DFT results

ordered Sn0.25Si0.25Ge0.5 (space group R3m) / LAK / electronic density of states near the Fermi level (within about 0.4 eV): 0.035 states/eV per atom
cubic columbium carbide / DFT (PBE) / electronic density of states near the Fermi level (within about 0.4 eV): 0.370 states/eV per atom / polycrystalline shear modulus in the Voigt-Reuss-Hill approximation: 193.0 GPa / E_VRH: 477.1 GPa / elastic stiffness c11: 622.9 GPa / elastic stiffness c12: 140.3 GPa / elastic stiffness c44: 166.1 GPa; vs observed: shear modulus 182 GPa, Young's modulus 580 GPa, C11 620 GPa (rock salt, single crystal), C12 200 GPa (rock salt, single crystal), C44 150 GPa (rock salt, single crystal)
hcp Li (space group P63/mmc) / DFT (PBE) / electronic density of states near the Fermi level (within about 0.4 eV): 0.440 states/eV per atom
Ni3CoSi4 (space group Pm), ε_biaxial = +2%, strain plane (100) in the ordered-cell basis / DFT (LDA) / electronic density of states near the Fermi level (within about 0.4 eV): 0.305 states/eV per atom
Ru2BaP2 (space group I4/mmm), neutral Ru monovacancy (V_Ru), 25-atom simulation cell / DFT (r2SCAN) / electronic density of states near the Fermi level (within about 0.4 eV): 0.394 states/eV per atom
WNbSi4 (space group I41/amd) / DFT (r2SCAN) / electronic density of states near the Fermi level (within about 0.4 eV): 0.252 states/eV per atom
ordered Hf0.25Ti0.75N (space group Cmmm), O atom occupying a N lattice site (O_N) (next to 1 Hf and 5 Ti), x_O = 12.5% / RPBE / electronic density of states near the Fermi level (within about 0.4 eV): 0.371 states/eV per atom
NbTiH4 (space group R-3m), neutral H monovacancy (V_H) (4-fold site), 24-atom simulation cell / DFT (r2SCAN) / electronic density of states near the Fermi level (within about 0.4 eV): 0.404 states/eV per atom
TiHfWNbO8 (space group Pm) / r2SCAN+rVV10 / electronic density of states near the Fermi level (within about 0.4 eV): 0.407 states/eV per atom
TaNb5N6 (space group P-62m) / DFT (PBE) / electronic density of states near the Fermi level (within about 0.4 eV): 0.115 states/eV per atom / polycrystalline shear modulus in the Voigt-Reuss-Hill approximation: 218.9 GPa / E_VRH: 533.8 GPa / elastic stiffness c11: 578.6 GPa / elastic stiffness c12: 201.5 GPa / elastic stiffness c13: 133.1 GPa
FeCdMg6O8 (space group P4/mmm), neutral antisite Fe on the Mg sublattice (Fe_Mg) (site 3 of 3), 32-atom simulation cell / DFT (PBEsol) / electronic density of states near the Fermi level (within about 0.4 eV): 0.193 states/eV per atom / degree of spin polarisation around EF: -95.37 % / total spin moment per cell: 12.02 Bohr magnetons / max. atomic spin moment ms: 3.635 Bohr magnetons
Sc3ThAs4 (space group Pm-3m), neutral antisite Sc on the Th sublattice (Sc_Th), 32-atom simulation cell / DFT (PBEsol) / electronic density of states near the Fermi level (within about 0.4 eV): 0.262 states/eV per atom
Si4Ge3C (space group P-43m) / RPBE / electronic density of states near the Fermi level (within about 0.4 eV): 0.076 states/eV per atom
Al6Co2RhRu3 (space group Cmmm) / DFT (LDA) / electronic density of states near the Fermi level (within about 0.4 eV): 0.629 states/eV per atom
Hf5ZrC2N4 (space group C2/m) / DFT (PBE) / electronic density of states near the Fermi level (within about 0.4 eV): 0.272 states/eV per atom / ΔE_mix vs. C2/m ZrHf5N6 and C2/m ZrHf5C6: -42.65 meV/atom
Ti2HfCN2 (space group P3m1), neutral N vacancy (next to 3 Hf and 3 Ti), under +2.4% of biaxial strain in the (0001) plane, 24-atom cell / DFT (PBE) / electronic density of states near the Fermi level (within about 0.4 eV): 0.335 states/eV per atom